We ran PBEsol on r2SCAN geometries on Cu on Ru's site in Ru2Al3 [I4/mmm] (remark: not checked against measurements) and found that its solution energy (against bulk Cu and bulk Ru) is 1.07 eV.

When Nb on Ta's site in TaSi2 [P6222] is calculated with PBEsol on r2SCAN geometries (remark: not checked against measurements), the solution energy (against bulk Nb and bulk Ta) is -0.24 eV.

We ran optB86b-vdW on r2SCAN geometries on Fe on Si's site in ZrSi2 [Cmcm] (the lowest of the inequivalent sites) (remark: not checked against measurements) and found that its solution energy (against bulk Fe and bulk Si) is 1.10 eV.

When substitutional K on the Al site (KAl) in AlMo3 [Pm-3n] (chemical potentials bounded by the elemental phases or spontaneous vacancy formation, competing compounds not considered) is calculated with PBEsol on r2SCAN geometries (remark: not checked against measurements), the solution energy (Mo-rich, K from bulk K) is 7.29 eV and the solution energy (Al-rich, K from bulk K) is 8.25 eV.

We ran RPBE on rescaled r2SCAN geometries on interstitial C in PtAl2 [Fm-3m] (most stable site, C taken from diamond) (remark: not checked against measurements; the lowest interstitial has a host atom off its site, which may take a high barrier to reach; in the undisturbed crystal it would dissolve less, bind to vacancies more strongly and perhaps move faster) and found that its solution energy (without zero-point energy) is 2.28 eV.

When substitutional Hf on the Ta site (HfTa) in Ta4N3 [I4/mmm] (vacancy-ordered rock-salt structure, lowest-energy inequivalent site) is calculated with PBEsol on r2SCAN geometries (remark: not checked against measurements), the solution energy (against bulk Hf and bulk Ta) is -1.16 eV.

We ran rev-vdW-DF2 on r2SCAN+rVV10 geometries on one He atom in a-SnO2 (lowest-energy interstitial site of one cell, centre 2.41 Å from the nearest pristine host atom, shortest contact with the host He···O 2.47 Å) (remark: not checked against measurements; a learned potential made the glass) and found that its solution energy (from the free gas, negative if bound) is 0.15 eV.

When substitutional Pd on the Ta site (PdTa) in tantalum hemicarbide [P-3m1] (chemical potentials bounded by the elemental phases or spontaneous vacancy formation, competing compounds not considered) is calculated with optB86b-vdW on r2SCAN geometries (remark: not checked against measurements), the solution energy (Ta-rich, Pd from bulk Pd) is 2.50 eV and the solution energy (C-rich, Pd from bulk Pd) is 1.50 eV.

When substitutional Co on the Mo site (CoMo) in trimolybdenum silicide [Pm-3n] (chemical potentials bounded by the elemental phases or spontaneous vacancy formation, competing compounds not considered) is calculated with r²SCAN (remark: not checked against measurements), the solution energy (Mo-rich, Co from bulk Co) is 1.29 eV and the solution energy (Si-rich, Co from bulk Co) is 0.85 eV.

When amorphous Na2Si2O5 with one added Co atom (charge state +2, EF at midgap, averaged over the lowest-energy site of each cell) is calculated with HSE06 on r2SCAN geometries (remark: not checked against measurements; a learned potential made the glass), the solution energy (against a free Co atom) is -3.57 eV.

We ran PBEsol on r2SCAN geometries on the Ga interstitial (Ga_i) in nickel disilicide [Fm-3m] (remark: not checked against measurements; it pushes an atom of Si off its site) and found that its solution energy (against bulk Ga) is 3.67 eV.

We ran r²SCAN on substitutional Mg on the Ir site (MgIr) in iridium monosilicide [Pnma] (remark: not checked against measurements) and found that its solution energy (against bulk Mg and bulk Ir) is 0.70 eV.